According to DFT (r2SCAN), V<sub>4</sub>Ga<sub>2</sub>C<sub>3</sub> (P6<sub>3</sub>/mmc) has a modulus of rigidity of 134 GPa and an elastic modulus of 331 GPa.

According to r²SCAN+rVV10, Tl3ScIn2Se6 (P-3m1) has a magnetic moment per atom of 0.00 μB/atom.

At the DFT (r2SCAN) level, Zr<sub>3</sub>CoAl<sub>5</sub> (P-3m1) shows a mean formation energy of a set of vacancies of 2.02 eV.

At the DFT (r2SCAN) level, the (001) surface of MgIr2PtGe2 (Pnma) shows a work function Φ of 4.07 eV.

According to DFT (r2SCAN), Mn4ScN5 (P3m1) has a ΔE<sub>f</sub> of -0.74 eV per atom.

According to an optimally tuned hybrid with spin-orbit coupling, HgF2·H2O (P21/c) has a calculated band-gap energy of 4.53 eV.

According to DFT (r2SCAN), LiSn<sub>2</sub>N<sub>3</sub> (Cmc2<sub>1</sub>) has a mass per unit volume of 5.62 g/cc and a cohesive energy E<sub>c</sub> of 3.87 eV per atom.

According to DFT (r2SCAN), Ba2Y(CO3)2F3 (Pbcn) has a modulus of rigidity of 29 GPa and an elastic modulus of 77 GPa.